{"formula": "In3BiSb2S6", "sg": "Cm", "xc": "DFT-LDA", "energy of mixing from InBiS2 and InSbS2 in the R3m structure [meV/atom]": -0.737}